DFT results

Compound, Space group, observed, Method, Result
TiTa2Te6, P-31m, -, "r²SCAN+rVV10, from the Fermi surface", mean plasma energy ħω_p 3.71 eV
hydrophilite (CaCl2), -, "density = 2.15 g/cm³ (hydrophilite), cohesive energy = 291.5 kcal/mol", r²SCAN+rVV10, crystal density 2.25 g/cc; ΔE vs. competing phases 10 meV/atom; atomization energy per atom 4.41 eV/atom
Ag5Hg4P8Cl5, C2/m, -, "r²SCAN+rVV10 with independent particles and HSE06's gap, at 589 nm", birefringence at 589 nm (if below the direct band gap) 0.348; index of refraction at λ = 589 nm (if hν is below the direct bandgap) 2.95
trigonal Sn2SBr2, P-3m1, -, r²SCAN+rVV10, lowest zone-centre optical mode frequency 26 cm^-1; maximum phonon frequency ω_max at Γ (with NAC) 228 cm^-1; average frequency of the IR-active modes 26 cm^-1
stibiocolumbite (NbSbO4), -, "density = 5.728 g/cm³ (stibiocolumbite, calculated from X-ray cell)", r²SCAN, crystal density 5.66 g/cc; ΔE vs. competing phases -32 meV/atom; atomization energy per atom 5.69 eV/atom
Ni3Al7, Im-3m, -, r²SCAN, crystal density 4.22 g/cc; ΔE vs. competing phases 34 meV/atom; atomization energy per atom 4.36 eV/atom; density of states at the Fermi level 0.26 per eV per atom
tetragonal CsRh2Sb2, I4/mmm, -, r²SCAN, phonon-limited resistivity along the most conductive direction at 300 K 20.28 uOhm cm
tetragonal PdBi2, I4/mmm, -, r²SCAN, "ħω_p (r²SCAN) 6.27 eV; r2SCAN square-wire resistivity ρ (w = 8 nm, T = 300 K) 49.1 uOhm cm; r2SCAN electron-phonon resistivity at 77 K in the Ziman approximation 9.73 uOhm cm; temperature coefficient of resistivity (TCR) due to electron-phonon scattering at 300 K, calculated with r2SCAN 0.34 % per K; Drude relaxation time at 300 K (r2SCAN) 3.1 fs; ratio of the largest to the smallest principal resistivity 1.23"